First-principles data

Task: estimate the DFT (r2SCAN) result for Ca4YIn5 (P4/mmm).
Answer: calculated band-gap energy 0.00 eV

Q: What does HSE12 give for NbNi3(0001) (R-3m) (12.8 Å film)?
A: The calculated band-gap energy is 0.00 eV.

Q: What does HSE12s give for TaTcIrAl (F-43m) (remark: doubtful)?
A: The calculated band-gap energy is 0.32 eV.

Task: estimate the r2SCAN+rVV10 result for the (100) surface of CaAg4Zn2 (I4/mmm) (10.4 Å film).
Answer: calculated band-gap energy 0.00 eV

Task: estimate the PBEsol+DMFT result for VIrGa(10-10) (P-62m) (18.6 Å film).
Answer: calculated band-gap energy 0.00 eV

Q: What does hybrid DFT (HSE06) give for AlBAs2(11-20) (R3m) (9.2 Å film)?
A: The calculated band-gap energy is 1.13 eV.

Q: What does hybrid DFT (HSE06) give for Be2SeTe(110) (I-42d) (7.6 Å film)?
A: The calculated band-gap energy is 2.93 eV.

Task: estimate the hybrid DFT (HSE06) result for TiNb2N3 (P-6m2).
Answer: calculated band-gap energy 0.00 eV

Q: What does HSE12+SOC give for a (100) film of AgAlO2 (about 11 Å thick)?
A: The calculated band-gap energy is 2.19 eV.

Q: What does hybrid DFT (HSE06) give for MgAg3(0001) (P63/mmc) (9.5 Å film)?
A: The calculated band-gap energy is 0.00 eV.

Q: What does hybrid DFT (HSE06) give for Ti2RuNiSb2(110) (I-42d) (10.6 Å film)?
A: The calculated band-gap energy is 0.64 eV.

Task: estimate the hybrid DFT (HSE06) result for HfSnS2(11-20) (R-3m) (13.9 Å film).
Answer: calculated band-gap energy 0.00 eV